First-principles data

Calculations on neutral interstitial C in Ga3PdSc4 (space group Pmm2, No. 25) (relative to the pure elements, supercell of 32 atoms) with optB88-vdW (remark: doubtful: it includes the strain energy of another functional's geometry) yield a formation energy of -0.2 eV.
With optB88-vdW, we obtain for a neutral Zr-on-Hf antisite in ordered Hf0.5Zr0.5AsS (space group C2, No. 5) (relative to the pure elements, supercell of 30 atoms) (remark: doubtful: it includes the strain energy of another functional's geometry) a formation energy of -0.1 eV.
Calculations on a neutral Zr vacancy in a sheet of ZrSHBr (relative to the pure elements, supercell of 48 atoms) with r²SCAN yield a formation energy of 5.9 eV.
Calculations on a neutral Ga-on-Ti antisite (11-fold site) in Ti5GaSi2 (space group I4/mcm) (32-atom cell, from the pure elements) with GGA-PBEsol yield a formation energy of 1.1 eV.
With r2SCAN+D3(BJ)-ATM, we obtain for a neutral Cs vacancy in RhKCs2F6 (space group Fm-3m, No. 225) (relative to the pure elements, supercell of 40 atoms) a formation energy of 4.8 eV.
Calculations on a neutral Br-on-Cl antisite (site 4 of 6) in FrBrCl3 (space group P1) (30-atom cell, from the pure elements) with HSE (remark: doubtful: it includes the strain energy of another functional's geometry) yield a formation energy of -0.1 eV.
Calculations on a neutral Co-on-Zn antisite in Ga2ZnCoSc4 (space group R-3m, No. 166) (relative to the pure elements, supercell of 32 atoms) with r²SCAN yield a formation energy of 0.2 eV.
Calculations on a neutral N vacancy in AuTi3N (space group Pm-3m, No. 221) (relative to the pure elements, supercell of 35 atoms) with MACE-MPA-0 (machine-learned potential) yield a formation energy of 4.3 eV.
Calculations on a neutral Si-on-Ge antisite (site 5 of 6) in Ge6Si5C (space group Pm, No. 6) (relative to the pure elements, supercell of 72 atoms) with r²SCAN yield a formation energy of -0.1 eV.
With GGA-PBEsol, we obtain for a neutral Mg vacancy in In8Mg4Ba (space group C2/m, No. 12) (relative to the pure elements, supercell of 26 atoms) (remark: doubtful) a formation energy of 0.6 eV.
Calculations on a neutral N vacancy (site 1 of 4) in Hf5ZrN4O6 (space group Cm) (32-atom cell, from the pure elements) with HSE (remark: doubtful: it includes the strain energy of another functional's geometry) yield a formation energy of 4.9 eV.
Calculations on a neutral V interstitial in VCoSi (space group R-3m) (24-atom cell, from the pure elements) with r²SCAN yield a formation energy of -0.7 eV.
Calculations on a neutral Cu vacancy (next to 10 Au and 2 Cu) in Cu3Au5 (space group Cmmm, No. 65) (Au-rich limit, 32-atom supercell) with GGA-PBEsol yield a formation energy of 0.5 eV.
With WC, we obtain for a neutral Ru interstitial in Al12NiRu (space group Amm2, No. 38) (relative to the pure elements, supercell of 28 atoms) (remark: doubtful: it includes the strain energy of another functional's geometry) a formation energy of -0.3 eV.
Calculations on a neutral Sn vacancy (next to 3 Ge and 1 Sn) in ordered Sn0.5Ge0.25Si0.25 (space group Cm, No. 8) (relative to the pure elements, supercell of 24 atoms) with r2SCAN+SOC (remark: doubtful: it includes the strain energy of another functional's geometry) yield a formation energy of 2.5 eV.
Calculations on a neutral Zn-on-Ag antisite in Zn2AgMg (space group I-4m2, No. 119) (relative to the pure elements, supercell of 32 atoms) with r²SCAN yield a formation energy of 0.3 eV.
With HSE, we obtain for a neutral Ta-on-Hf antisite (site 3 of 3) in Hf3Zr2TaN6 (space group P3m1) (48-atom cell, from the pure elements) (remark: doubtful: it includes the strain energy of another functional's geometry) a formation energy of 1.4 eV.
Calculations on a neutral W vacancy (site 1 of 2) in MoW2NbS8 (space group Pmm2, No. 25) (relative to the pure elements, supercell of 24 atoms) with r2SCAN+D3(BJ) yield a formation energy of 6.6 eV.
Calculations on a neutral vanadium vacancy (site 1 of 2) in WV2 (space group P6_3/mmc, No. 194) (V-rich limit, 36-atom supercell) with HSE (remark: doubtful: it includes the strain energy of another functional's geometry) yield a formation energy of 2.5 eV.
Calculations on a neutral Cd vacancy in ordered Cd0.5Zn0.5Se (space group Pmn2_1, No. 31) (relative to the pure elements, supercell of 32 atoms) with LDA (remark: doubtful: it includes the strain energy of another functional's geometry) yield a formation energy of 3.4 eV.
With r2SCAN+D3(BJ)-ATM, we obtain for a neutral Ga vacancy in CdGa2SiO6 (space group P-3m1) (40-atom cell, from the pure elements) a formation energy of 8.7 eV.
With MACE-MPA-0 (machine-learned potential), we obtain for a neutral O interstitial in InBi2O4F (space group C2/m, No. 12) (relative to the pure elements, supercell of 24 atoms) a formation energy of 1.7 eV.
With HSE, we obtain for a neutral Te vacancy (site 3 of 7) in Nb3WSeTe7 (space group Cm) (36-atom cell, from the pure elements) (remark: doubtful: it includes the strain energy of another functional's geometry) a formation energy of 2.7 eV.
With OFR2, we obtain for a neutral Ga vacancy (site 1 of 2) in Ga2AlN3 (space group C2221) (48-atom cell, from the pure elements) (remark: doubtful: it includes the strain energy of another functional's geometry) a formation energy of 7.2 eV.
With MS1, we obtain for a neutral Ca vacancy in CaIr2SiGe (space group I4mm) (25-atom cell, from the pure elements) (remark: doubtful: it includes the strain energy of another functional's geometry) a formation energy of 3.5 eV.
With r²SCAN, we obtain for a neutral Sn vacancy in CsRbSn2O3 (space group R-3m) (28-atom cell, from the pure elements) a formation energy of 4.5 eV.
Calculations on a neutral La vacancy in YLa2MgN (space group P4/mmm, No. 123) (relative to the pure elements, supercell of 30 atoms) with PET-MAD-S 1.6 (machine-learned potential) yield a formation energy of 2.3 eV.
Calculations on a neutral Pd-on-Sb antisite (site 2 of 2) in GaPd12Sb3 (space group P4/mmm, No. 123) (relative to the pure elements, supercell of 32 atoms) with r2SCAN+rVV10 (remark: doubtful: it includes the strain energy of another functional's geometry) yield a formation energy of 1.1 eV.
Calculations on a neutral Nb-on-Ta antisite in IrNbTaTi (space group F-43m, No. 216) (relative to the pure elements, supercell of 32 atoms) with r²SCAN yield a formation energy of 0.1 eV.
Calculations on a neutral S-on-Se antisite (site 1 of 5) in W3Ta2S5Se5 (space group Cm, No. 8) (relative to the pure elements, supercell of 30 atoms) with r2SCAN+D3(BJ) yield a formation energy of -0.5 eV.
With HSE, we obtain for a neutral H vacancy in SrLi2AsH (space group Cmcm, No. 63) (relative to the pure elements, supercell of 40 atoms) (remark: doubtful: it includes the strain energy of another functional's geometry) a formation energy of 1.1 eV.
With MACE-MPA-0 (machine-learned potential), we obtain for a neutral Ir interstitial in ordered LaIr2Ge0.5Si1.5 (space group P-4m2, No. 115) (relative to the pure elements, supercell of 30 atoms) a formation energy of 2.1 eV.